Calculated properties

Compound; Space group; System; Theory; Result
delta-Ni2Al3(0001) surface; -; sites: 1; RPA, on RPBE's structures; hydrogen adsorption energy in the random phase approximation -0.18 eV
orthorhombic Pd2Se3(0 0 1) surface; Pmmn; -; RPA, on RPBE's structures; hydrogen adsorption energy in the random phase approximation 1.00 eV
tetragonal SrYPd2(0 0 1) surface; P4/mmm; -; RPA, on RPBE's structures; "hydrogen adsorption energy in the random phase approximation -0.24 eV; RPA adsorption energy of CO -0.48 eV; RPA relative adsorption energy E_ad(H) − E_ad(CO) 0.24 eV"
L12 TiPd3; Pm-3m; (111) surface; RPA, on RPBE's structures; hydrogen adsorption energy in the random phase approximation -0.61 eV
rock-salt NbC; Fm-3m; (100) surface, sites: 1; RPA, on RPBE's structures; "hydrogen adsorption energy in the random phase approximation 0.54 eV; RPA adsorption energy of OH -0.47 eV; RPA relative adsorption energy E_ad(H) − E_ad(OH) 1.01 eV"
ZrNiAl-type YPdAl(10-11) surface; -; -; RPA, on RPBE's structures; hydrogen adsorption energy in the random phase approximation -0.70 eV
rhombohedral CuGePS(11-20) surface; R3m; sites: 1; RPA, on RPBE's structures; hydrogen adsorption energy in the random phase approximation -0.14 eV
orthorhombic ErNiSi3(0 1 0) surface; Cmmm; -; RPA, on RPBE's structures; "hydrogen adsorption energy in the random phase approximation -0.60 eV; RPA adsorption energy of CO -0.75 eV; RPA relative adsorption energy E_ad(H) − E_ad(CO) 0.15 eV"
orthorhombic CaPtAl(0 1 0) surface; Pnma; sites: 1; RPA, on RPBE's structures; hydrogen adsorption energy in the random phase approximation -0.28 eV
tetragonal Rh3SnB(0 0 1) surface; P4/mbm; sites: 1; RPA, on RPBE's structures; hydrogen adsorption energy in the random phase approximation -0.32 eV
D023 MnPd3; I4/mmm; (001) surface; RPA, on RPBE's structures; hydrogen adsorption energy in the random phase approximation -0.40 eV
hexagonal MnPtAl(11-20) surface; P6_3/mmc; -; RPA, on RPBE's structures; hydrogen adsorption energy in the random phase approximation -0.37 eV
tetragonal ordered Hf0.5Zr0.5C(1 1 0) surface; P4/mmm; sites: 1; RPA, on RPBE's structures; hydrogen adsorption energy in the random phase approximation -0.48 eV
hexagonal NdAg2Zn3(0001) surface; P6/mmm; sites: 1; RPA, on RPBE's structures; "hydrogen adsorption energy in the random phase approximation -0.10 eV; RPA adsorption energy of OH -0.63 eV; RPA relative adsorption energy E_ad(H) − E_ad(OH) 0.53 eV"
orthorhombic DyScPtCu(1 1 1) surface; Pmc2_1; -; RPA, on RPBE's structures; hydrogen adsorption energy in the random phase approximation -0.95 eV
orthorhombic TmMg7(0 1 0) surface; Cmcm; sites: 1; RPA, on RPBE's structures; hydrogen adsorption energy in the random phase approximation -0.20 eV